{"formula": "(112̄1)-oriented Nb₉Ge₂Sb surface", "sg": "P3̄c1, No. 165", "xc": "DFT-r2SCAN", "surface energy [J/m²]": 2.10}
{"formula": "(021)-oriented BaPd₃Sb₄ surface", "sg": "Cmcm, No. 63", "xc": "DFT-r2SCAN", "surface energy [J/m²]": 0.53}
{"formula": "(0001)-oriented BeGaBO₄ surface", "sg": "R3̄, No. 148", "xc": "DFT-r2SCAN", "surface energy [J/m²]": 1.19}
{"formula": "(0001)-oriented MgSn₂WO₆ surface", "sg": "R3, No. 146", "xc": "DFT-r2SCAN", "surface energy [J/m²]": 0.03}
{"formula": "(101̄)-oriented G-lanthanum pyrosilicate surface", "xc": "DFT-r2SCAN", "surface energy [J/m²]": 0.81}
{"formula": "(011̄2)-oriented CdI2-type germanium ditelluride surface", "xc": "r2SCAN+D4", "surface energy [J/m²]": 0.09}
{"formula": "(101)-oriented BaSrAuSb surface", "sg": "P4/nmm, No. 129", "xc": "DFT-r2SCAN", "surface energy [J/m²]": 0.46}
{"formula": "(011̄1)-oriented LiPbAt₃ surface", "sg": "P3m1, No. 156", "xc": "r2SCAN+rVV10", "remark": "perhaps lowered by a distortion", "surface energy [J/m²]": 0.26}
{"formula": "InAl2BiSb2", "sg": "P3m1", "case": "(0001) surface", "xc": "r2SCAN+rVV10", "surface energy [J/m²]": 0.68}
{"formula": "Ag2AuPSe4", "sg": "Pmn21", "case": "(100) surface", "xc": "DFT-r2SCAN", "remark": "perhaps lowered by a distortion", "surface energy [J/m²]": 0.19}
{"formula": "(130)-oriented Ba₄PdAs₂ surface", "sg": "Cc, No. 9", "xc": "r2SCAN+rVV10", "remark": "may be polar", "surface energy [J/m²]": 0.66}
{"formula": "(100)-oriented Sc₃GaC surface", "sg": "Pm3̄m, No. 221", "xc": "DFT-r2SCAN", "surface energy [J/m²]": 1.58}
{"formula": "(0001)-oriented V₂CH surface", "sg": "P3̄m1, No. 164", "xc": "DFT-r2SCAN", "surface energy [J/m²]": 2.06}
{"formula": "(112̄0)-oriented Al₂Mo₃N₆ surface", "sg": "P6₃/mcm, No. 193", "xc": "r2SCAN+rVV10", "surface energy [J/m²]": 3.10}
{"formula": "Ca2Pt3In", "sg": "R-3m", "case": "(0001) surface", "xc": "DFT-PBEsol", "surface energy [J/m²]": 1.09}
{"formula": "(230)-oriented ZnAl₃As₃Se surface", "sg": "Pmn2₁, No. 31", "xc": "DFT-r2SCAN", "surface energy [J/m²]": 0.56}
{"formula": "(111)-oriented TiCoRuAl surface", "sg": "F4̄3m, No. 216", "case": "NSP calculation", "xc": "DFT-PBEsol", "surface energy [J/m²]": 3.22}
{"formula": "(111)-oriented Fe₂Sn₃Sb surface", "sg": "Fmm2, No. 42", "xc": "DFT-r2SCAN", "surface energy [J/m²]": 0.62}
{"formula": "(100)-oriented cristobalite-like boron orthophosphate surface", "case": "differently terminated", "xc": "r2SCAN+rVV10", "surface energy [J/m²]": 2.43}
{"formula": "(101̄1)-oriented KScS₂ surface", "sg": "R3̄m, No. 166", "xc": "r2SCAN+rVV10", "surface energy [J/m²]": 0.68}
{"formula": "(110)-oriented Pb₃Bi₂Te₆ surface", "sg": "C2/m, No. 12", "xc": "r2SCAN+rVV10", "surface energy [J/m²]": 0.32}
{"formula": "Al3Si2", "sg": "Pmma", "case": "(013) surface", "xc": "DFT-r2SCAN", "surface energy [J/m²]": 1.08}
{"formula": "(201̄)-oriented Cs₆Ta₅ReOCl₂F₃₂ surface", "sg": "P1, No. 1", "xc": "r2SCAN+rVV10", "surface energy [J/m²]": 0.16}
{"formula": "Ti2Co2SnTe", "sg": "P-4m2", "case": "(101) surface, no spin", "xc": "r2SCAN+rVV10", "remark": "may be polar", "surface energy [J/m²]": 2.04}